DFT-PBEsol run on GdTeCl [P4/nmm] finished: lowest optical phonon at the zone centre (negative if imaginary) = 63.33 cm⁻¹
DFT (LDA) run on Tl2ZnGeS4 [I-42m] finished: lowest optical phonon at the zone centre (negative if imaginary) = 12.35 cm⁻¹
BEEF-vdW run on Ag5Y [P4/mmm] finished: lowest optical phonon at the zone centre (negative if imaginary) = 67.28 cm⁻¹
PET-OMat-S (machine-learned potential) run on Hf6Ag5Au [Cmm2] finished: lowest optical phonon at the zone centre (negative if imaginary) = 51.97 cm⁻¹
DFT (r2SCAN) run on Pb2MgS2Se [P-3m1] finished: lowest optical phonon at the zone centre (negative if imaginary) = 47.10 cm⁻¹, mean lattice thermal conductivity at 300 K = 0.872 W/(m K), lattice thermal conductivity across the c axis at 300 K = 0.858 W/(m K), lattice thermal conductivity along the c axis at 300 K = 0.900 W/(m K), mean lattice thermal conductivity at 300 K with a single isotope of each element = 0.873 W/(m K)
hybrid DFT (HSE06) run on ScZr4Mg [Cmmm] finished: lowest optical phonon at the zone centre (negative if imaginary) = 104.5 cm⁻¹
DFT-PBEsol run on Ti3TaIn2 [P4/mmm], at 7.5 GPa finished: lowest optical phonon at the zone centre (negative if imaginary) = 104.8 cm⁻¹
DFT-PBEsol run on ordered Sn0.2Ge0.1Si0.7 [R3m] finished: lowest optical phonon at the zone centre (negative if imaginary) = 44.89 cm⁻¹, mean lattice thermal conductivity at 300 K = 35.36 W/(m K), lattice thermal conductivity across the c axis at 300 K = 42.93 W/(m K), lattice thermal conductivity along the c axis at 300 K = 20.21 W/(m K), mean lattice thermal conductivity at 300 K with a single isotope of each element = 40.29 W/(m K)
hybrid DFT (HSE06) run on Y3AgZn2 [P-3m1] finished: lowest optical phonon at the zone centre (negative if imaginary) = 64.98 cm⁻¹
BLYP run on CoSb2 [I4/mcm] finished: lowest optical phonon at the zone centre (negative if imaginary) = 13.69 cm⁻¹
DFT-PBEsol run on CaGaIn5 [P4/mmm] finished: lowest optical phonon at the zone centre (negative if imaginary) = 46.39 cm⁻¹
DFT-PBEsol run on CdHgZn2S4 [Cm], -1.5% strain applied along the [010] axis finished: lowest optical phonon at the zone centre (negative if imaginary) = 27.76 cm⁻¹
SevenNet-0 (machine-learned potential) run on Cs4OBrI [I4mm] finished: lowest optical phonon at the zone centre (negative if imaginary) = 17.62 cm⁻¹
DFT-PBEsol run on WTi3N4 [Pmm2] finished: lowest optical phonon at the zone centre (negative if imaginary) = 202.6 cm⁻¹
PET-OMat-S (machine-learned potential) run on Pb2SnSTe2 [P3m1], biaxial ε∥ = -0.8%, (0001) plane finished: lowest optical phonon at the zone centre (negative if imaginary) = 29.64 cm⁻¹
DFT (LDA) run on LaAg2Al2 [I4/mmm], external pressure of 6 GPa finished: lowest optical phonon at the zone centre (negative if imaginary) = 72.21 cm⁻¹
hybrid DFT (HSE06) run on full-Heusler CrCo2Al, biaxial ε∥ = +2%, (001) plane (remark: doubtful: the cell isn't fully relaxed) finished: lowest optical phonon at the zone centre (negative if imaginary) = 175.9 cm⁻¹
DFT (r2SCAN) run on NbCu3 [Pm-3m] finished: lowest optical phonon at the zone centre (negative if imaginary) = 90.87 cm⁻¹
PET-OMAD-S (machine-learned potential) run on In5Ga2Sb7 [I-4m2] finished: lowest optical phonon at the zone centre (negative if imaginary) = 29.48 cm⁻¹
DFT (r2SCAN) run on TiSi2C3 [P3m1] finished: lowest optical phonon at the zone centre (negative if imaginary) = 141.8 cm⁻¹
DFT-PBEsol run on Ca4Cu [Pm-3m] finished: lowest optical phonon at the zone centre (negative if imaginary) = 61.38 cm⁻¹, electron-phonon coupling constant λ = 0.171, electrons' mean free path at 300 K = 13.91 nm
DFT (r2SCAN) run on GeO2 [Ima2] finished: lowest optical phonon at the zone centre (negative if imaginary) = 79.10 cm⁻¹
MACE-MPA-0+D3(BJ) (machine-learned potential) run on ε-InSe, +1% strain applied along the [11-20] axis finished: lowest optical phonon at the zone centre (negative if imaginary) = 16.73 cm⁻¹
DFT (r2SCAN) run on LaNiAl4Ge2 [R-3m], biaxial ε∥ = +2%, (0001) plane finished: lowest optical phonon at the zone centre (negative if imaginary) = 77.17 cm⁻¹